formula	space group	case	functional	remark	isotropic ⁸⁹Y hyperfine coupling a [MHz]	axial ⁸⁹Y hyperfine coupling b (A∥ = a + 2b) [MHz]
ZrSiO4	I41/amd	P on Si's site next to Y on Zr's site, charge +1, spin 1/2, about Cs symmetry, nucleus: Y with 8 O at 2.20 to 2.50 Å, part of the defect, 2.5 Å from the atom with the most spin	DD-PBE0 on HSE06 geometries	the isotropic part lacks core polarization	2.53	0.04
cubic Y2O3	Ia-3, No. 206	H_i–N_O, charge -1, spin 1/2, about C1 symmetry, nucleus: Y with 6 O at 2.24 to 2.39 Å, 3.75 Å from the atom with the most spin	r2SCAN on HSE06 geometries	hardly checked against measurements for such a metal; this charge is never the stable one; the orbital term is left out, and may be large; the isotropic part lacks core polarization	-24.1	-3.13
alpha-quartz GeO2	P3121	Y on Ge's site, charge 0, spin 1/2, about C1 symmetry, nucleus: Y with 6 O at 2.04 to 3.05 Å, part of the defect, 2.48 Å from the atom with the most spin	DD-PBE0 on HSE06 geometries	a lower, rearranged state exists; the isotropic part lacks core polarization	4.83	0.07
α-Al2O3	-	Vac_Al–Y_Al, charge 0, spin 1/2, about C1 symmetry, nucleus: Y with 7 O at 2.09 to 2.83 Å, part of the defect, 7.11 Å from the atom with the most spin	r2SCAN on HSE06 geometries	a lower, rearranged state exists; the isotropic part lacks core polarization	-0.02	-0.05
anatase TiO2	-	Y_Ti–N_O, charge +1, spin 1/2, about Cs symmetry, nucleus: Y with 5 O at 2.12 to 2.26 Å and 1 N at 2.42 Å, part of the defect, 2.42 Å from the atom with the most spin	PBEsol on HSE06 geometries	the isotropic part lacks core polarization	3.30	-0.54
wurtzite AlN	-	Y_Al–Si_Al, charge 0, spin 1/2, about C1 symmetry, nucleus: Y with 5 N at 2.15 to 2.92 Å, part of the defect, 2.96 Å from the atom with the most spin	DD-PBE0 on HSE06 geometries	the isotropic part lacks core polarization	-28.4	-10.2
ordered Hf0.5Zr0.5O2	Pc, No. 7	Y_Zr–F_O, polar orthorhombic phase, Hf and Zr in alternate (001) planes, charge -1, spin 1/2, on the O site with 1 Hf and 2 Zr at a mean 2.11 Å, about C1 symmetry, nucleus: Y with 7 O at 2.14 to 3.05 Å and 1 F at 2.34 Å, part of the defect, 4.01 Å from the atom with the most spin	HSE06	hardly checked against measurements for such a metal; this charge is never the stable one; the isotropic part lacks core polarization	0.13	-0.04